Simulation summary

We ran RPBE//r²SCAN+rVV10 on the etch step (*Ge)(*Si)(*SiH)GeF + HF(g) → (*Si)(*SiH)GeF2 + *GeH (HF breaking the Ge-Ge back bond) on H/Si0.5Ge0.5(100)-(2×1) at a coverage of one H on each dimer atom (initial Ge coordination: F 1.77, Si 2.40, Si 2.47, Ge 2.44 Å, 2.44 Å bond broken, cell area 1.22 nm²) (remark: r2SCAN+rVV10 missed its lab check on barriers; one random arrangement of the alloy) and found that its activation energy from the adsorbed state is 1.78 eV, its transition-state energy relative to the separated reactants is 1.58 eV and its back-reaction barrier is 1.02 eV. We ran PBEsol ΔSCF on r²SCAN geometries on Ti on In's site next to interstitial O in bixbyite In2O3 in Ia-3 (charge -1, on the In site with 6 O at 2.13 to 2.23 Å, atom: O with 1 Ti at 1.81 Å and 2 In at 2.14 to 2.22 Å, part of the defect) (remark: such values missed their lab check) and found that its O 1s binding energy shift with respect to the pristine bulk is -1.08 eV. We ran ωB97M-V/SMD//B3LYP-D4 on Si-O bond breaking by H2F3⁻(aq) in SiO2 modeled as a Si(OSiH3)3-OSiH3 cluster (associative pathway, 3 additional explicit waters, etchant concentration 1 mol/L) (remark: this method missed its lab check) and found that its free energy of activation ΔG_act (25 °C, max. rise from reactants or any prior minimum) is 51.3 kJ/mol, its log₁₀(k_TST/s⁻¹) per bond (25 °C, [etchant] = 1 M) is 3.8 and its decimal logarithm of the second-order Eyring rate coefficient per bond in dm³ mol⁻¹ s⁻¹ at 25 °C and infinite dilution is 3.8. When fluorine on oxygen's site in a stack of monoclinic HfO2(010) sandwiched between TiN(001) electrodes with 3.7 more oxygen atoms per nm² (3-fold Hf-coordinated site in m-HfO2, 7.4 Å from the electrode's outermost plane at interface 1, 9.4×10¹³ cm⁻²) is calculated with DFT-HSE06 (remark: one site in one model; includes a wider rearrangement of the stack; not checked against measurements), the E^f at E_F of the metal electrode, vs. F2 and O2 molecules is 0.03 eV. We ran G0W0@ωB97X-D3(BJ)//ωB97X-D3(BJ) on gaseous CuH(acac) (name: (acetylacetonato)hydridocopper) (remark: not checked against measurements) and found that its ionisation energy of occupied level 25, counted from the highest, degenerate levels grouped is 15.2 eV, its ionisation energy of occupied level 26, counted from the highest, degenerate levels grouped is 15.5 eV, its ionisation energy of occupied level 27, counted from the highest, degenerate levels grouped is 16.5 eV, its ionisation energy of occupied level 28, counted from the highest, degenerate levels grouped is 16.7 eV, its ionisation energy of occupied level 29, counted from the highest, degenerate levels grouped is 17.0 eV and its ionisation energy of occupied level 30, counted from the highest, degenerate levels grouped is 18.1 eV. We ran DFT-r2SCAN on the (310) surface of Si in Fd-3m (18.1 Å slab, with a stepped cut in a cell of 10.18 × 10.18 Å at 115°, on one of the slab's two faces, for the Si atom 0.90 Å below the outermost atom) and found that its q_Bader is 0.04 e and its shortest Si-Si interatomic distance is 2.26 Å. When a Si dangling bond (backed by three O) with added SH near the interface of SiO2 on Si0.5Ge0.5(001) strained to Si (a-SiO2 side of interface 2, d = 3.2 Å) is calculated with DFT-r2SCAN (remark: one site in one model; its depth differs with its charge; this method missed its lab check), the r(S-H) at charge 0 is 1.346 Å, the S-H stretch harmonic vibrational frequency in the 0 charge state is 2663 cm^-1, the anharmonically corrected S-H stretching frequency, q = 0 is 2572 cm^-1, the harmonic S-D stretch wavenumber at charge state 0 is 1912 cm^-1 and the anharmonic S–D stretching-mode wavenumber (q = 0) is 1865 cm^-1. When COOH on Ru(10-15) with 2.2 TMM nm⁻² preadsorbed (1.35 nm² cell, tmm: trimethylenemethane) is calculated with rev-vdW-DF2 (remark: the layer rearranges into a lower form than its reference; the search may have missed a lower arrangement of the layer), the minimum bond length from adsorbed-species oxygen to surface ruthenium is 2.12 Å, the minimum bond length from adsorbed-species carbon to surface ruthenium is 2.03 Å, the d_max(O-C) within the adsorbate is 1.35 Å and the r(O–H) within the adsorbate is 0.99 Å. We ran r²SCAN+rVV10//rev-vdW-DF2 on cyclo-CCH(O)CH2CH2CCHCHCH2 adsorbed on Rh(100) (remark: the same calculation in rev-vdW-DF2 missed its lab check) and found that its formation energy relative to H2O(g), CH4(g) and H2(g) is 7.07 eV. We ran LAK on r²SCAN geometries on an O atom (bonded to 2 In and 1 Ga at 1.84 to 2.16 Å) in amorphous In-Ga oxide (In:Ga = 1:2) (defect-free, quenched sample 4) (remark: such values missed their lab check; a learned potential made the glass) and found that its oxygen-17 quadrupolar coupling C_Q is 5.73 MHz. When a Si vacancy near the interface of Al2O3 on 4H-SiC(0001) (3.3 Å into the 4H-SiC from interface 1, the Si face, (0001), of 4H-SiC against Al2O3, at a site bonded to 4 C) is calculated with DFT-HSE06 (remark: one site in one model; the defect moves or rebonds away from this site; this method missed its lab check; includes rebonding), the configuration-coordinate difference ΔQ between the +1 and -1 charge states is 10.0 amu^½ Å. We ran harmonic transition-state theory on rev-vdW-DF2 on the reaction Pt(CH3)3(Cp)* → Pt(cyclo[CCHCHCHCH])(CH3)3* + H* on Si-terminated PtSi(011) (axes b < a < c) precovered with 3.8 CH3 per nm² (1.58 nm² cell) (remark: this method missed its lab check on clean surfaces' barriers; may be too fast, as any rise to the separated fragments isn't counted) and found that its log10 k_f(200 °C) in s⁻¹ is 4.2, its log10 k_f(300 °C) in s⁻¹ is 5.9, its log10 k_f(400 °C) in s⁻¹ is 7.2 and its log10 of the reactive sticking probability at 300 °C, assuming no blocking by the layer is -0.6.